Simulation summary

compound	symmetry	system	method	remark	formation energy [eV]
In2PAs	No. 156	neutral As monovacancy (site 3 of 4), 48-atom simulation cell, with respect to the elemental phases	HSE06	doubtful: it includes the strain energy of another functional's geometry	3.00
Al6NAsSb4	No. 5	neutral Sb monovacancy (site 4 of 4), 36-atom simulation cell, with respect to the elemental phases	GGA-PBEsol	-	1.97
AgAl7	No. 166	neutral H interstitial, 32-atom simulation cell, Ag-rich chemical potentials	LDA	doubtful: it includes the strain energy of another functional's geometry	0.41
K4RuN6O12	R-3	neutral Ru interstitial, 46-atom cell, from the pure elements	HSE06	doubtful: it includes the strain energy of another functional's geometry	2.49
Sr2Au6AgZn	No. 12	neutral native Zn interstitial, 30-atom simulation cell, with respect to the elemental phases	r²SCAN	-	-0.46
HfPt2S2Se4	No. 156	neutral Se monovacancy (site 3 of 4), 36-atom simulation cell, with respect to the elemental phases	HSE06+D3(BJ)	doubtful: it includes the strain energy of another functional's geometry	2.54
CaLa2CoO6	R-3	neutral F interstitial, 30-atom cell, from the pure elements	GGA-PBEsol	-	-1.04
Ca2Rh3AlSi4	No. 115	neutral Si monovacancy (site 1 of 3), 30-atom simulation cell, with respect to the elemental phases	WC	doubtful: it includes the strain energy of another functional's geometry	1.76
NbW3S3Se5	No. 6	neutral S monovacancy (site 3 of 3), 24-atom simulation cell, with respect to the elemental phases	rVV10	-	3.52
Sn5Ge9Si2	No. 8	neutral Sn monovacancy (site 5 of 5), 48-atom simulation cell, with respect to the elemental phases	SevenNet-l3i5 (machine-learned potential)	-	1.40
LaRhSn3	I4mm	neutral B interstitial, 25-atom cell, from the pure elements	PET-OMAD-S (machine-learned potential)	-	1.56
Nb2Pt9Au	No. 123	neutral Au-on-Nb antisite defect, 24-atom simulation cell, with respect to the elemental phases	PET-MAD-S 1.6 (machine-learned potential)	-	2.78
Hf2S3Se	Pm	neutral Hf interstitial, 24-atom cell, from the pure elements	LDA	doubtful: it includes the strain energy of another functional's geometry	-1.63
Hf2Zr2Co2In5	No. 10	neutral Zr-on-Co antisite defect, 33-atom simulation cell, with respect to the elemental phases	HSE06	doubtful: it includes the strain energy of another functional's geometry	3.11
InGa2P2Sb	No. 8	neutral Sb-on-In antisite defect, 36-atom simulation cell, with respect to the elemental phases	WC	doubtful: it includes the strain energy of another functional's geometry	1.76
Ga4AlAsSb4	Cm	neutral Ga vacancy (site 4 of 4), 30-atom cell, from the pure elements	LDA	doubtful: it includes the strain energy of another functional's geometry	2.37
GaBNP	No. 156	neutral native Ga interstitial, 36-atom simulation cell, with respect to the elemental phases	SCAN+rVV10	-	7.64
Fe14CoPt	Pm-3m	neutral Co-on-Fe antisite (site 1 of 3), 32-atom cell, from the pure elements	SevenNet-l3i5 (machine-learned potential)	-	-0.20
Ta2W3S9Se	No. 160	neutral W monovacancy (site 1 of 3), 45-atom simulation cell, with respect to the elemental phases	rVV10	-	4.47
La4Si3	No. 220	neutral La monovacancy, 28-atom simulation cell, La-rich chemical potentials	r²SCAN	-	3.82
Ti2Mn2Ir2ZnAl	No. 115	neutral Al monovacancy, 32-atom simulation cell, with respect to the elemental phases	SevenNet-l3i5 (machine-learned potential)	-	2.75
Ta2Zn3Al3	No. 47	neutral Zn-on-Al antisite defect (site 2 of 3), 32-atom simulation cell, with respect to the elemental phases	PET-OMat-S (machine-learned potential)	-	0.00
YPtAu2	I-4m2	neutral Au vacancy (site 2 of 2), 36-atom cell, from the pure elements	GGA-PBEsol	-	1.35
SrScPt2In	No. 119	neutral Sc monovacancy, 25-atom simulation cell, with respect to the elemental phases	GGA-PBEsol	-	2.18